Computed values

BaMn2Al9 (P6/mmm) | r2SCAN | Ba 5p orbital occupancy per atom: 5.9 | DOS-weighted average of E − EF over occupied Ba 5p states: -13.84 eV | Mn 3d orbital occupancy per atom: 6.1 | DOS-weighted average of E − EF over occupied Mn 3d states: -2.01 eV | Al 3p orbital occupancy per atom: 2.2 | DOS-weighted average of E − EF over occupied Al 3p states: -3.28 eV
Ta₂V₄Ga₃N₃ (tantalum vanadium gallium nitride) (C2/c, no. 15) | r2SCAN | mean Bader effective charge QB of Ta: 1.44 e | mean Bader effective charge QB of V: 1.16 e | mean Bader effective charge QB of Ga: -0.71 e | mean Bader effective charge QB of N: -1.79 e
gallogermanate bromide sodalite (Na₄Ga₃Ge₃O₁₂Br) | r2SCAN | magnitude of the Ga quadrupole coupling constant: 1.31 MHz | frequency of the uppermost Ga NQR line: 0.657 MHz | electric field gradient Vzz at Ge: 0.55 ×10²¹ V/m² | Ge quadrupolar asymmetry parameter ηQ: 0.00 | magnitude of the Ge quadrupole coupling constant: 2.61 MHz | frequency of the uppermost Ge NQR line: 0.435 MHz
Ca₂HgSb (calcium mercury antimonide) (Amm2, no. 38) | r2SCAN+rVV10 | CIELAB lightness L*: 73 | CIELAB a* (+ red, − green): -6 | b*: 4 | C* (CIELAB color): 7
Ti₄VH₁₀ (titanium vanadium hydride) (I4/m, no. 87) | r2SCAN | titanium 3d density of states at the Fermi energy per eV per titanium atom: 1.14 | vanadium 3d density of states at the Fermi energy per eV per vanadium atom: 1.56 | hydrogen 1s density of states at the Fermi energy per eV per hydrogen atom: 0.003
Ba6NiAg (P-31c) | r2SCAN | barium 5d density of states at the Fermi energy per eV per barium atom: 0.68 | nickel 3d density of states at the Fermi energy per eV per nickel atom: 0.14 | silver 4d density of states at the Fermi energy per eV per silver atom: 0.015
HgMn(SeO₄)₂ (C2/m, no. 12) | r2SCAN+U | mean Bader effective charge QB of Hg: 1.25 e | mean Bader effective charge QB of Mn: 1.66 e | mean Bader effective charge QB of Se: 2.98 e | mean Bader effective charge QB of O: -1.11 e
Zr2Ni9Cu (P4/mmm) | r2SCAN | mean Bader effective charge QB of Zr: 1.56 e | mean Bader effective charge QB of Ni: -0.35 e | mean Bader effective charge QB of Cu: 0.02 e
Y₂AuGe₂ (yttrium gold germanide) (P4/mbm, no. 127) | r2SCAN | CIELAB lightness L*: 76 | CIELAB a* (+ red, − green): -1 | b*: 3 | C* (CIELAB color): 3
Ru₂Ir intermetallic (Cmcm, no. 63) | r2SCAN | ΔEf: -0.06 eV/atom
Nb₃N (niobium nitride) (Pnma, no. 62) | r2SCAN | real part of the relative permittivity at 633 nm: 2.7 | imaginary permittivity ε″ at 633 nm: 30
BaEuAg₂Se₂F₂ (P4mm, no. 99) | r2SCAN | magnetic moment on the europium atom: 6.74 Bohr magnetons